DFT results

| Crystal | Symmetry | Theory | Result |
|---|---|---|---|
| SrLi2GeS4 | I-42m | r2SCAN | stiffness matrix element C44 26.69 GPa; Poisson's ratio from the Hill-averaged bulk and shear moduli 0.262; polycrystalline longitudinal sound velocity 5.143 km/s; polycrystalline transverse sound velocity 2.923 km/s; elastic Debye temperature θD 349.9 K |
| Zn4HgSe3Te2 | R3m | Stillinger-Weber (force field) | stiffness matrix element C44 20.56 GPa |
| InScYN3 | I4mm | PET-MAD-S 1.6+D3(BJ) (machine-learned potential) | stiffness matrix element C44 123.4 GPa |
| In2PSb | R3m | PW91 | stiffness matrix element C44 20.53 GPa; Poisson's ratio from the Hill-averaged bulk and shear moduli 0.285; empirical Vickers hardness estimate 3.417 GPa; polycrystalline longitudinal sound velocity 3.879 km/s; polycrystalline transverse sound velocity 2.126 km/s; elastic Debye temperature θD 223.0 K |
| In5PAs4 | R3m | SevenNet-l3i5 (machine-learned potential) | stiffness matrix element C44 20.99 GPa; Poisson's ratio from the Hill-averaged bulk and shear moduli 0.298; empirical Vickers hardness estimate 3.517 GPa; polycrystalline longitudinal sound velocity 3.951 km/s; polycrystalline transverse sound velocity 2.121 km/s; elastic Debye temperature θD 229.4 K |
| PdNi4 | R-3m | MACE-MPA-0 (machine-learned potential) | stiffness matrix element C44 79.63 GPa; Poisson's ratio from the Hill-averaged bulk and shear moduli 0.311; polycrystalline longitudinal sound velocity 5.815 km/s; polycrystalline transverse sound velocity 3.044 km/s; elastic Debye temperature θD 443.0 K |
| SnSi4C5 | R3m | MACE-MPA-0+D3(BJ) (machine-learned potential) | stiffness matrix element C44 105.0 GPa; Poisson's ratio from the Hill-averaged bulk and shear moduli 0.236; empirical Vickers hardness estimate 19.80 GPa |
| NbTaNa2O6 | R3 | SevenNet-0 (machine-learned potential) | stiffness matrix element C44 40.45 GPa; highest Γ-point phonon frequency of the simulation cell 899.3 cm⁻¹; Poisson's ratio from the Hill-averaged bulk and shear moduli 0.299; polycrystalline longitudinal sound velocity 5.677 km/s; polycrystalline transverse sound velocity 3.037 km/s; elastic Debye temperature θD 436.5 K |